First-principles data

[HSE06+SOC] Al17O21N3 (P1), holes (remark: The holes are so heavy that they may hop rather than move in bands, which the calculation assumes): thermopower at 900 K for a doping level of 1e+18 cm⁻³ = 810 μV K⁻¹, thermopower at 900 K for a doping level of 1e+19 cm⁻³ = 612 μV K⁻¹, thermopower at 900 K for a doping level of 1e+20 cm⁻³ = 414 μV K⁻¹, thermopower at 900 K for a doping level of 1e+21 cm⁻³ = 216 μV K⁻¹
[r2SCAN+SOC] SnGa2MgN4 (I-42m), holes: thermopower at 900 K for a doping level of 1e+18 cm⁻³ = 801 μV K⁻¹, thermopower at 900 K for a doping level of 1e+19 cm⁻³ = 603 μV K⁻¹, thermopower at 900 K for a doping level of 1e+20 cm⁻³ = 406 μV K⁻¹, thermopower at 900 K for a doping level of 1e+21 cm⁻³ = 215 μV K⁻¹
[HSE06+SOC] CaBi3O6 (R-3), electrons: thermopower at 900 K for a doping level of 1e+18 cm⁻³ = 19 μV K⁻¹, thermopower at 900 K for a doping level of 1e+19 cm⁻³ = 19 μV K⁻¹, thermopower at 900 K for a doping level of 1e+20 cm⁻³ = 20 μV K⁻¹, thermopower at 900 K for a doping level of 1e+21 cm⁻³ = 33 μV K⁻¹
[r2SCAN+SOC] Ge2SeS (R3m), holes (remark: The undoped crystal's own electrons and holes change the coefficient by 10 μV/K or more up to 10¹⁹ per cm³ at 600 K and up to 10²⁰ at 900 K, and the second set's often at heavier doping and lower temperature too. Those values, of which some even have their sign reversed, hang on the gap, and on giving electrons and holes the same relaxation time. r2SCAN usually makes a gap too narrow. HSE06 gives these bands a gap of 0.64 eV): thermopower at 900 K for a doping level of 1e+18 cm⁻³ = -62 μV K⁻¹, thermopower at 900 K for a doping level of 1e+19 cm⁻³ = 59 μV K⁻¹, thermopower at 900 K for a doping level of 1e+20 cm⁻³ = 191 μV K⁻¹, thermopower at 900 K for a doping level of 1e+21 cm⁻³ = 60 μV K⁻¹
[HSE06+SOC] GaLaF6 (Fm-3m), holes (remark: The holes are so heavy that they may hop rather than move in bands, which the calculation assumes): thermopower at 900 K for a doping level of 1e+18 cm⁻³ = 946 μV K⁻¹, thermopower at 900 K for a doping level of 1e+19 cm⁻³ = 748 μV K⁻¹, thermopower at 900 K for a doping level of 1e+20 cm⁻³ = 549 μV K⁻¹, thermopower at 900 K for a doping level of 1e+21 cm⁻³ = 351 μV K⁻¹
[r2SCAN+SOC] SmNaTe2 (R-3m), n-type conduction (remark: The undoped crystal's own electrons and holes change the coefficient by 10 μV/K or more up to 10¹⁸ per cm³ at 900 K, and the second set's often at heavier doping and lower temperature too. Those values hang on the gap, and on giving electrons and holes the same relaxation time. r2SCAN usually makes a gap too narrow. In the DFT code and without spin-orbit coupling, HSE06 gives these bands a gap of 1.72 eV): thermopower at 900 K for a doping level of 1e+18 cm⁻³ = -650 μV K⁻¹, thermopower at 900 K for a doping level of 1e+19 cm⁻³ = -466 μV K⁻¹, thermopower at 900 K for a doping level of 1e+20 cm⁻³ = -272 μV K⁻¹, thermopower at 900 K for a doping level of 1e+21 cm⁻³ = -109 μV K⁻¹
[r2SCAN+SOC] BeLiSb (P63mc), holes (remark: The undoped crystal's own electrons and holes change the coefficient by 10 μV/K or more up to 10¹⁸ per cm³ at 900 K, and the second set's often at heavier doping and lower temperature too. Those values hang on the gap, and on giving electrons and holes the same relaxation time. r2SCAN usually makes a gap too narrow. HSE06 gives these bands a gap of 1.12 eV): thermopower at 900 K for a doping level of 1e+18 cm⁻³ = 473 μV K⁻¹, thermopower at 900 K for a doping level of 1e+19 cm⁻³ = 345 μV K⁻¹, thermopower at 900 K for a doping level of 1e+20 cm⁻³ = 170 μV K⁻¹
[r2SCAN+SOC] MgSn2F6 (P21/c), holes: thermopower at 900 K for a doping level of 1e+18 cm⁻³ = 818 μV K⁻¹, thermopower at 900 K for a doping level of 1e+19 cm⁻³ = 620 μV K⁻¹, thermopower at 900 K for a doping level of 1e+20 cm⁻³ = 421 μV K⁻¹, thermopower at 900 K for a doping level of 1e+21 cm⁻³ = 220 μV K⁻¹
[HSE06+SOC] InYBa2O5 (Cmc21), n-type conduction: thermopower at 900 K for a doping level of 1e+18 cm⁻³ = -522 μV K⁻¹, thermopower at 900 K for a doping level of 1e+19 cm⁻³ = -326 μV K⁻¹, thermopower at 900 K for a doping level of 1e+20 cm⁻³ = -148 μV K⁻¹
[HSE06+SOC] SnAlAgTe4 (I-4), holes: thermopower at 900 K for a doping level of 1e+18 cm⁻³ = 581 μV K⁻¹, thermopower at 900 K for a doping level of 1e+19 cm⁻³ = 406 μV K⁻¹, thermopower at 900 K for a doping level of 1e+20 cm⁻³ = 239 μV K⁻¹, thermopower at 900 K for a doping level of 1e+21 cm⁻³ = 114 μV K⁻¹
[r2SCAN+SOC] In2ZnGeN4 (I-42m), n-type conduction (remark: The undoped crystal's own electrons and holes change the coefficient by 10 μV/K or more up to 10¹⁸ per cm³ at 900 K, and the second set's often at heavier doping and lower temperature too. Those values hang on the gap, and on giving electrons and holes the same relaxation time. r2SCAN usually makes a gap too narrow. HSE06 gives these bands a gap of 1.54 eV): thermopower at 900 K for a doping level of 1e+18 cm⁻³ = -326 μV K⁻¹, thermopower at 900 K for a doping level of 1e+19 cm⁻³ = -173 μV K⁻¹
[HSE06+SOC] LaAgC2O6 (C2/c), n-type conduction: thermopower at 900 K for a doping level of 1e+18 cm⁻³ = -614 μV K⁻¹, thermopower at 900 K for a doping level of 1e+19 cm⁻³ = -416 μV K⁻¹, thermopower at 900 K for a doping level of 1e+20 cm⁻³ = -224 μV K⁻¹, thermopower at 900 K for a doping level of 1e+21 cm⁻³ = -78 μV K⁻¹
[r2SCAN+SOC] GaSm3C (Pm-3m), n-type conduction (remark: The undoped crystal's own electrons and holes change the coefficient by 10 μV/K or more up to 10²¹ per cm³ at 300 K, up to 10²¹ at 600 K and up to 10²¹ at 900 K, and the second set's often at heavier doping and lower temperature too. Those values, of which some even have their sign reversed, hang on the overlap, and on giving electrons and holes the same relaxation time. r2SCAN can close a real gap): thermopower at 900 K for a doping level of 1e+18 cm⁻³ = 26 μV K⁻¹, thermopower at 900 K for a doping level of 1e+19 cm⁻³ = 25 μV K⁻¹, thermopower at 900 K for a doping level of 1e+20 cm⁻³ = 19 μV K⁻¹, thermopower at 900 K for a doping level of 1e+21 cm⁻³ = -41 μV K⁻¹
[r2SCAN+SOC] CuLaBaTeSe2 (Cmcm), holes (remark: The undoped crystal's own electrons and holes change the coefficient by 10 μV/K or more up to 10¹⁸ per cm³ at 900 K, and the second set's often at heavier doping and lower temperature too. Those values hang on the gap, and on giving electrons and holes the same relaxation time. r2SCAN usually makes a gap too narrow. HSE06 gives these bands a gap of 1.56 eV): thermopower at 900 K for a doping level of 1e+18 cm⁻³ = 652 μV K⁻¹, thermopower at 900 K for a doping level of 1e+19 cm⁻³ = 467 μV K⁻¹, thermopower at 900 K for a doping level of 1e+20 cm⁻³ = 275 μV K⁻¹, thermopower at 900 K for a doping level of 1e+21 cm⁻³ = 116 μV K⁻¹
[r2SCAN+SOC] CoGeS (P21/c), holes (remark: The undoped crystal's own electrons and holes change the coefficient by 10 μV/K or more up to 10¹⁸ per cm³ at 300 K, up to 10²⁰ at 600 K and up to 10²⁰ at 900 K, and the second set's often at heavier doping and lower temperature too. Those values hang on the gap, and on giving electrons and holes the same relaxation time. r2SCAN usually makes a gap too narrow. HSE06 gives these bands a gap of 0.39 eV): thermopower at 900 K for a doping level of 1e+18 cm⁻³ = 100 μV K⁻¹, thermopower at 900 K for a doping level of 1e+19 cm⁻³ = 106 μV K⁻¹, thermopower at 900 K for a doping level of 1e+20 cm⁻³ = 150 μV K⁻¹, thermopower at 900 K for a doping level of 1e+21 cm⁻³ = 132 μV K⁻¹
[HSE06+SOC] Ba2PCl (R-3m), n-type conduction: thermopower at 900 K for a doping level of 1e+18 cm⁻³ = -651 μV K⁻¹, thermopower at 900 K for a doping level of 1e+19 cm⁻³ = -454 μV K⁻¹, thermopower at 900 K for a doping level of 1e+20 cm⁻³ = -260 μV K⁻¹, thermopower at 900 K for a doping level of 1e+21 cm⁻³ = -98 μV K⁻¹
[r2SCAN+SOC] YTeO3(NO3) (Cmce), holes: thermopower at 900 K for a doping level of 1e+18 cm⁻³ = 780 μV K⁻¹, thermopower at 900 K for a doping level of 1e+19 cm⁻³ = 582 μV K⁻¹, thermopower at 900 K for a doping level of 1e+20 cm⁻³ = 384 μV K⁻¹, thermopower at 900 K for a doping level of 1e+21 cm⁻³ = 190 μV K⁻¹
[r2SCAN+SOC] C10H16O10Zn (P-1), n-type conduction: thermopower at 900 K for a doping level of 1e+18 cm⁻³ = -732 μV K⁻¹, thermopower at 900 K for a doping level of 1e+19 cm⁻³ = -533 μV K⁻¹, thermopower at 900 K for a doping level of 1e+20 cm⁻³ = -334 μV K⁻¹, thermopower at 900 K for a doping level of 1e+21 cm⁻³ = -130 μV K⁻¹
[r2SCAN+SOC] ZnMgSe2 (Pna21), n-type conduction: thermopower at 900 K for a doping level of 1e+18 cm⁻³ = -421 μV K⁻¹, thermopower at 900 K for a doping level of 1e+19 cm⁻³ = -230 μV K⁻¹, thermopower at 900 K for a doping level of 1e+20 cm⁻³ = -82 μV K⁻¹
[HSE06+SOC] SnC2O4 (C2/c), electrons: thermopower at 900 K for a doping level of 1e+18 cm⁻³ = -820 μV K⁻¹, thermopower at 900 K for a doping level of 1e+19 cm⁻³ = -621 μV K⁻¹, thermopower at 900 K for a doping level of 1e+20 cm⁻³ = -423 μV K⁻¹, thermopower at 900 K for a doping level of 1e+21 cm⁻³ = -224 μV K⁻¹
[HSE06+SOC] RbC2N7O6 (P-1), n-type conduction (remark: The electrons are so heavy that they may hop rather than move in bands, which the calculation assumes): thermopower at 900 K for a doping level of 1e+18 cm⁻³ = -799 μV K⁻¹, thermopower at 900 K for a doping level of 1e+19 cm⁻³ = -600 μV K⁻¹, thermopower at 900 K for a doping level of 1e+20 cm⁻³ = -402 μV K⁻¹, thermopower at 900 K for a doping level of 1e+21 cm⁻³ = -204 μV K⁻¹
[HSE06+SOC] LiCl·H2O (Cmcm), holes: thermopower at 900 K for a doping level of 1e+18 cm⁻³ = 881 μV K⁻¹, thermopower at 900 K for a doping level of 1e+19 cm⁻³ = 682 μV K⁻¹, thermopower at 900 K for a doping level of 1e+20 cm⁻³ = 484 μV K⁻¹, thermopower at 900 K for a doping level of 1e+21 cm⁻³ = 288 μV K⁻¹
[r2SCAN+SOC] CaSn2S3 (I4/mmm), electrons (remark: The undoped crystal's own electrons and holes change the coefficient by 10 μV/K or more up to 10¹⁹ per cm³ at 600 K and up to 10¹⁹ at 900 K, and the second set's often at heavier doping and lower temperature too. Those values, of which some even have their sign reversed, hang on the gap, and on giving electrons and holes the same relaxation time. r2SCAN usually makes a gap too narrow. HSE06 gives these bands a gap of 0.47 eV): thermopower at 900 K for a doping level of 1e+18 cm⁻³ = 52 μV K⁻¹, thermopower at 900 K for a doping level of 1e+19 cm⁻³ = -85 μV K⁻¹, thermopower at 900 K for a doping level of 1e+20 cm⁻³ = -190 μV K⁻¹, thermopower at 900 K for a doping level of 1e+21 cm⁻³ = -82 μV K⁻¹
[HSE06+SOC] cubic cesium lead fluoride, holes: thermopower at 900 K for a doping level of 1e+18 cm⁻³ = 500 μV K⁻¹, thermopower at 900 K for a doping level of 1e+19 cm⁻³ = 305 μV K⁻¹, thermopower at 900 K for a doping level of 1e+20 cm⁻³ = 132 μV K⁻¹